Computed values

crystal  space group  method  remark  product ρλ of resistivity and mean free path (constant mean free path, along a) [×10⁻¹⁶ Ω m²]  product ρλ of resistivity and mean free path (constant mean free path, along b) [×10⁻¹⁶ Ω m²]  product ρλ of resistivity and mean free path (constant mean free path, along c) [×10⁻¹⁶ Ω m²]  product ρλ of resistivity and mean free path (constant mean free path, averaged over directions) [×10⁻¹⁶ Ω m²]
Ag$_{2}$Ca  Imma, orthorhombic  r²SCAN with spin–orbit coupling  not checked against measurements  12.2  19.5  16.1  15.3